| crystal | space group | system | theory | remark | result | measured |
|---|---|---|---|---|---|---|
| Ca2ZnN2 | I4/mmm | - | DFT-PBE | - | effective mass of electrons 1.28 mₑ | - |
| Si$_{3}$GeSn$_{2}$ | I$\bar{4}$m2 | - | DFT-PBEsol | - | volume 25.0 Å3/atom | - |
| ordered MoS$_{0.5}$Se$_{1.5}$ | - | freestanding sheet, +0.8% biaxial strain in its plane | Stillinger-Weber (force field) | - | ΔE vs. the undeformed cell 1.591 meV atom⁻¹; average in-plane stress σ$_{2D}$ (+ tensile, − compressive) 1.012 N/m | - |
| Cu2InGaO4 | C2/m | at 5 GPa | DFT-r2SCAN | doubtful | orientationally averaged effective hole mass (harmonic average) 2.842 mₑ | - |
| Nb$_{2}$O$_{5}$ | Pmmn | +2.25% biaxial strain in the (010) plane, other dimensions held | r2SCAN+rVV10 | - | calculated minimum direct energy gap 3.365 eV | unstrained Nb2O5 (orthorhombic, Pbam): band gap 3.5 eV |
| 1T-TiSe$_{2}$ | P$\bar{3}$m1 | - | MS2 | - | DOS within ~0.2 eV of E$_{F}$ 0.248 states/eV per atom; mean Fermi speed 3.964 10⁵ m/s | - |
| LiWO$_{2}$ | R$\bar{3}$m | - | PET-OMat-S (machine-learned potential) | - | volume 9.6 Å3/atom | - |
| Hf$_{2}$TiC$_{3}$ | P2/m | -3.6% biaxial strain in the (001) plane | DFT-PBE | - | calculated band gap E$_{g}$ 0.00 eV | - |
| LiBiV$_{4}$O$_{12}$ | P$\bar{1}$ | at 5 GPa | DFT-PBEsol | - | calculated minimum direct energy gap 1.307 eV | - |
| AuCuZn$_{2}$Si$_{2}$ | F222 | - | MACE-MPA-0 (machine-learned potential) | without LO-TO splitting | maximum zone-center phonon frequency (no LO-TO splitting) 340 cm-1 | - |
| alpha-quartz GeO$_{2}$ | - | at 4.5 GPa | DFT-PBEsol | - | calculated minimum direct energy gap 3.471 eV | GeO2 (hexagonal, quartz type, P3121) at ambient pressure: band gap 6.6 eV |
| ZrAgTeSe | R3m | at 8 GPa | LAK | - | DOS within ~0.2 eV of E$_{F}$ 0.520 states/eV per atom; mean Fermi speed 4.537 10⁵ m/s | - |
| NbMoN2 | P-3m1 | - | PET-OMAD-S (machine-learned potential) | - | arithmetic mean of the Voigt and Reuss shear moduli 201.0 GPa; modulus of elasticity (Hill average) 501.1 GPa; C$_{11}$ 513.0 GPa; C$_{12}$ 210.0 GPa; C$_{13}$ 207.6 GPa; C$_{33}$ 719.8 GPa | - |
| LaBiAl2O6 | R32 | +2.25% shear strain between [1-100] and [0001] | WC | doubtful: the cells may differ in a second way, such as a distortion that only some of them made, so their differences needn't come from the stated change | orientationally averaged effective hole mass (harmonic average) 1.287 mₑ; ΔE vs. the undeformed cell 1.337 meV atom⁻¹; τ 2.082 GPa | - |
| Ge2BiSbS5 | R3m | -0.8% uniaxial strain along [0001] | rev-vdW-DF2 | - | ΔE vs. the undeformed cell 0.212 meV atom⁻¹; σ$_{uniaxial}$ (tensile > 0) -0.292 GPa | - |
| L21 MnNi$_{2}$Ge | - | - | DFT (LDA) | - | magnetic moment 0.92 Bohr magnetons per atom | - |